First-principles data

Crystal  Symmetry  Theory  ħω_p [eV]  rms band velocity at the Fermi level [×10⁵ m/s]  ρλ [×10⁻¹⁶ Ω m²]  min. plasma freq. [eV]  Largest principal plasma frequency [eV]  ρλ product along the best axis [×10⁻¹⁶ Ω m²]
Sc4BiP3  P63/mmc  r²SCAN  2.93  4.98  30.3  1.00  3.52  21.2
orthorhombic Gd2YPt2CuIn3  Amm2  r²SCAN  3.18  3.76  21.3  2.48  4.11  15.1
orthorhombic LaNi4Al  Cmmm  r²SCAN  3.25  4.04  20.3  2.87  3.67  17.0
monoclinic La4Mg3Fe2  P2/m  r²SCAN  2.21  2.54  27.3  1.92  2.42  22.9